Computed values

## monoclinic Al4AgMg (C2/m), (001) biaxial strain, ε = +2.4%
LDA (VWN) results
density of states within about 0.2 eV of the Fermi level: 0.370 states/eV per atom

## tetragonal PtNb2Hf (P4_2/mmc)
rSCAN results
density of states within about 0.2 eV of the Fermi level: 0.653 states/eV per atom

## orthorhombic CuPtMoTi (Pmmm)
r2SCAN+rVV10 results
calculated band gap: 0.00 eV

## monoclinic lead metaniobate (PbNb2O6) (C2/m)
RS-DDH results
calculated band gap: 4.18 eV

## NbCoNiAl (F-43m), +1% uniaxial strain along [111]
GGA-PBEsol results
magnetic moment: 0.18 μB per atom

## tetragonal AuCuI2 (P-4m2)
PET-OMAD-S+D3(BJ) (machine-learned potential) results
energy of mixing from CuI and AuI in the F-43m structure: 4.652 meV/atom

## orthorhombic NiZrHfSi3 (Amm2)
GGA-PBEsol results
density of states within about 0.2 eV of the Fermi level: 0.594 states/eV per atom
shear modulus (Hill average): 63.98 GPa
Young's modulus (Hill average): 165.4 GPa
Poisson's ratio (Hill average): 0.293
longitudinal speed of sound in a polycrystal: 5.503 km/s
transverse speed of sound in a polycrystal: 2.979 km/s

## rhombohedral K2ClBr (R-3m)
HSE06 hybrid DFT results
calculated band gap: 5.71 eV